Simulation summary

When Rh substituting for Y in yttrium aluminum garnet (Y3Al5O12) (using elemental reference phases for the atomic chemical potentials) is calculated with HSE06 (remark: a hybrid suits this metal reservoir poorly; not checked against measurements), the ΔEf(q = -2) with the Fermi energy at the VBM is 16.99 eV.

We ran HSE06+D3(BJ) on a Mo vacancy near the amorphous SiO2/monolayer MoS2 interface (z = 3.1 Å into the ML MoS2 from interface 2, site with 6 S nearest neighbours) (remark: one site in one model; the carrier is trapped on other atoms nearby; this method missed its lab check) and found that its frozen-geometry -1 → -2 transition level above the valence-band top of monolayer MoS2 is 1.65 eV, its energy gained by relaxing the defect in charge state -2 from the geometry of charge state -1 is 0.12 eV, its frozen-geometry -2 → -1 transition level above the valence-band top of monolayer MoS2 is 1.29 eV, its energy gained by relaxing the defect in charge state -1 from the geometry of charge state -2 is 0.24 eV and its configuration-coordinate difference ΔQ between the -1 and -2 charge states is 3.3 amu^½ Å.

When cyclo[CH2CH2CH2CH2CH2CH]* on Si/Ti-terminated Ti5Si3(0001) is calculated with r2SCAN+rVV10//rev-vdW-DF2 (remark: the same calculation in rev-vdW-DF2 missed its lab check; run without spin, with rev-vdW-DF2's change with spin added; the program warned about an electronic state), the formation energy relative to CH4(g) and H2(g) is 3.17 eV.

When the reaction HI* → H* + I* on Rh(111) precovered with 1.9 acac per nm² (1.57 nm² cell, acac: acetylacetonate) is calculated with rev-vdW-DF2 (remark: this method missed its lab check on clean surfaces' barriers; any barrier to entering the layer is left out; the saddle is mainly another motion than the bond's breaking), the transition-state energy relative to the gas-phase reactant is -0.63 eV.

We ran RPBE//r2SCAN+rVV10 on the etch step F2(g) → 2 F (together on 1 Hf), with the surface's Hf-O and O-O formed, and O-Hf parted (F2 breaking its F-F bond) on clean amorphous HfO2 surface (1.19 nm² supercell) (remark: not checked against measurements; one patch of a glass that a learned potential made; other bonds change too) and found that its energy of the product relative to the separated reactants is -3.01 eV.

We ran HSE06 ΔSCF on r2SCAN geometries on the As–Mg complex (As_C–Mg_C) in cubic diamond (carbon) (charge +1, atom: Mg with 9 C at 1.84 to 2.11 Å and 1 As at 2.21 Å, part of the defect) (remark: such values missed their lab check, which had only other elements; one k-point can split like atoms by about 0.3 eV; the frozen core may make Mg's shifts 10 to 20% too large) and found that its Mg 2p XPS chemical shift vs. Mg on the C site (q = -2) is 6.08 eV.

We ran LAK on r2SCAN geometries on an O atom (bonded to 1 In and 3 Zn; 3.86 Å from the defect) at an O vacancy with one H 2.7 Å away (charge -1; as H on metal; the missing O was bonded to 1 In and 3 Zn; the metals nearest to the vacant site are Zn at 1.6 Å, Zn at 1.8 Å, In at 2.0 Å, Zn at 2.2 Å and Zn at 3.1 Å) in a-InGaZnO (In:Ga:Zn = 5:1:6) (remark: such values missed their lab check; a learned potential made the glass; it may ionize in a larger cell; metals trap two of the electrons, and in HSE06 such forms are almost never as stable as charge +1) and found that its ¹⁷O quadrupolar coupling constant C_Q is 1.50 MHz.

When an ordered monolayer of the carboxylic acid C12H24O2 (R-COOH → RCOO* + H*, R = undecyl, H* on a surface anion) on clean AlN(10-10) surface (4.32 × 10¹⁴ molecules/cm², 2 per cell) is calculated with optB88-vdW on rev-vdW-DF2 geometries (remark: this kind of calculation missed its lab check; such changes were mostly too negative), the ΔWF upon coating (vacuum-level offset, band bending not included) is -0.57 eV.